At the HSE06-D3(BJ)//r²SCAN+rVV10 level, the reaction Al* + 3 F* + 2 Hhfac(g) → AlF(hfac)2(g) + 2 HF(g) at the added Al atom (originally bonded to 5 F) on defective α-AlF3(01-12) surface with one AlF3 added as an ad-unit (cell area 1.92 nm²) (remark: r2SCAN+rVV10 missed its lab check on which materials etch) shows an overall reaction energy per atom removed of 2.15 eV.

According to RPBE//r²SCAN+rVV10, the reaction Ni* + 2 Cl* + pyridine(g) → Ni vacancy + NiCl2(py)(g) (py = pyridine) at a top Ni atom (originally bonded to 5 Cl) on NiCl2(10-14) (1.44 nm² cell) (remark: not checked against measurements) has an overall reaction energy per atom removed of 0.52 eV.

At the r²SCAN+rVV10 level, the reaction Hf* + 4 F* + 4 SiBr4(g) → Hf vacancy + HfBr4(g) + 4 SiFBr3(g) at a top Hf atom (originally bonded to 6 F) on HfF4(100) (cell area 1.52 nm²) (remark: this method missed its lab check on which materials etch) shows an overall reaction energy per atom removed of 2.21 eV.

According to ωB97M-V//r²SCAN+rVV10, the reaction Al* + 3 F* + 2 H2O(g) → Al vacancy + AlF(OH)2(g) + 2 HF(g) at a top Al atom (originally bonded to 3 O and 3 F) on fluorinated α-Al2O3 (0001) surface with an F coverage of 15.3 nm⁻² (cell area 1.37 nm²) (remark: r2SCAN+rVV10 missed its lab check on which materials etch) has an overall reaction energy per atom removed of 5.57 eV.

At the rev-vdW-DF2//r²SCAN+rVV10 level, the etch reaction LaF3(s) + 2 THF(g) → LaF3(THF)2(g) of bulk LaF3 (P-3c1) (remark: only r2SCAN+rVV10 has a lab check's verdict) shows an overall reaction energy per atom removed of 2.17 eV.

At the HSE06-D3(BJ)//r²SCAN+rVV10 level, the reaction Hf* + 4 F* + 2 NH3(g) → Hf vacancy + HfF4(NH3)2(g) at a top Hf atom (originally bonded to 5 F and 1 O) on amorphous HfO2 (6.7 F nm⁻²) (cell area 1.19 nm²) (remark: not checked against measurements; one patch of a glass that a learned potential made; the surface is metastable, as it has a lower form) shows an overall reaction energy per atom removed of 2.08 eV.

According to HSE06-D3(BJ)//r²SCAN+rVV10, the reaction Co* + 2 Cl* + CO(g) → Co vacancy + CoCl2(CO)(g) at a top Co atom (originally bonded to 5 Cl) on CoCl2(10-14) (1.49 nm² cell) (remark: not checked against measurements; another spin state is close in energy) has an overall reaction energy per atom removed of 2.95 eV.

At the r²SCAN+rVV10 level, the reaction Hf* + 4 F* + 2 CH3SH(g) → Hf vacancy + HfF2(SCH3)2(g) + 2 HF(g) at a top Hf atom (originally bonded to 6 F) on HfF4(100) (1.52 nm² cell) (remark: this method missed its lab check on which materials etch) shows an overall reaction energy per atom removed of 5.48 eV.

According to HSE06-D3(BJ)//r²SCAN+rVV10, the reaction Zr* + 4 F* + 2 HCl(g) → Zr vacancy + ZrF2Cl2(g) + 2 HF(g) at a top Zr atom (originally bonded to already come out onto the surface, 6.4 Å from its site, and has 6 F) on F-covered monoclinic ZrO2(-111), 18.0 F atoms/nm² (reconstructed surface, 1.33 nm² cell) (remark: r2SCAN+rVV10 missed its lab check on which materials etch; the surface has many rebuilt forms, and lower ones may exist; the surface is metastable, as it has a lower form) has an overall reaction energy per atom removed of 2.75 eV.

At the HSE06-D3(BJ)//r²SCAN+rVV10 level, the reaction Ga* + 3 F* + 2 Hacnac(g) → Ga vacancy + GaF(acnac)2(g) + 2 HF(g) (acnac = 4-iminopent-2-en-2-olate) at a top Ga atom (originally bonded to 3 F and 2 O) on fluorinated beta-Ga2O3(010), 11.6 F/nm² (cell area 1.37 nm²) (remark: r2SCAN+rVV10 missed its lab check on which materials etch; the surface is metastable, as it has a lower form) shows an overall reaction energy per atom removed of 3.17 eV.

At the HSE06-D3(BJ)//r²SCAN+rVV10 level, the reaction Zn* + 2 HCl(g) + 2 pyridine(g) → Zn vacancy holding 2 H + ZnCl2(py)2(g) (py = pyridine) at a top Zn atom (originally bonded to 3 O) on bare wz-ZnO(10-10) (cell area 1.34 nm²) (remark: not checked against measurements) shows an overall reaction energy per atom removed of -3.26 eV.

According to rev-vdW-DF2//r²SCAN+rVV10, the etch reaction 1/2 In2O3(s) + 3 HCl(g) + N2H4(g) → InCl3(N2H4)(g) + 1.5 H2O(g) of bulk crystalline In2O3 (Ia-3) (remark: only r2SCAN+rVV10 has a lab check's verdict; the last uptake includes an O atom's return to its site) has an overall reaction energy per atom removed of -1.58 eV.

At the HSE06-D3(BJ)//r²SCAN+rVV10 level, the etch reaction GaF3(s) + HCl(g) → GaF2Cl(g) + HF(g) of bulk crystalline GaF3 (R-3c) (remark: only r2SCAN+rVV10 has a lab check's verdict) shows an overall reaction energy per atom removed of 2.06 eV.